| Crystal | Symmetry | Case | Method | Remark | Surface energy [J/m2] |
|---|---|---|---|---|---|
| HfCo3B2 | P6/mmm | (11-20) surface, no spin | r2SCAN | - | 3.19 |
| Co3IrSi2P2 | P21 | (10-1) surface, no spin | r2SCAN | - | 1.90 |
| pseudobrookite TiSc2O5(011) surface | - | - | r2SCAN+rVV10 | - | 1.21 |
| chalcopyrite-ordered GaInAs2(102) surface | - | - | r2SCAN | - | 0.63 |
| Cd3Hg7CuGdTe4Se8(100) surface | P1, #1 | - | r2SCAN+rVV10 | - | 0.26 |
| V3O7(201) surface | C2, #5 | - | r2SCAN | perhaps lowered by a distortion | 0.30 |
| Hf6BaN9(0001) surface | P-31m, #162 | - | r2SCAN | - | 0.66 |
| TbCrSi | P-62m | (10-10) surface | r2SCAN | - | 1.60 |
| Cd2PmF7(10-10) surface | P63/mmc, #194 | - | r2SCAN+rVV10 | - | 0.69 |
| SrSO4(201) surface | Cmcm, #63 | - | r2SCAN | - | 0.49 |
| SnSb2I2(10-15) surface | P-3m1, #164 | - | r2SCAN+rVV10 | - | 0.32 |
| Ir2FeTi(111) surface | Fm-3m, #225 | - | r2SCAN | - | 2.35 |
| PtZn2O4(210) surface | P4122, #91 | - | r2SCAN | - | 1.64 |
| nickeline (NiAs) | P63/mmc | (10-11) surface, no spin | r2SCAN | - | 0.89 |
| ZrAgYF8(011) surface | C2/c, #15 | - | r2SCAN | - | 0.53 |
| Al2Hf(116) surface | I41/amd, #141 | - | r2SCAN | - | 1.67 |